magnesium pyrovanadate in P-1, No. 2, temperature: 300 K; DFT (r2SCAN); cubic-to-harmonic force ratio in percent at classical thermal displacements 15; Γ_4ph as a percentage of Γ_total for heat-carrying phonons 16; coherences' conductivity κC as a percentage of total lattice thermal conductivity 30
Rb3V2Br9 in P63/mmc, No. 194; r²SCAN+U+rVV10 (remark: without LO-TO splitting); ω_max(Γ) 288 cm-1
Ca2BiO2(AsO4) in Cmc21; DFT (r2SCAN) (remark: signs depend on the cell's orientation); d15 -1.8 pC/N; d24 -5.2 pC/N; d31 -0.1 pC/N; d32 7.1 pC/N; d33 -2.4 pC/N
Rb3GaO3 in C2/m; DFT (r2SCAN); phonon free energy at 50 K 40 meV per atom; phonon free energy at 100 K 35 meV per atom; phonon free energy at 200 K 15 meV per atom; phonon free energy at 298 K -15 meV per atom; phonon free energy at 600 K -147 meV per atom; phonon free energy at 1000 K -380 meV per atom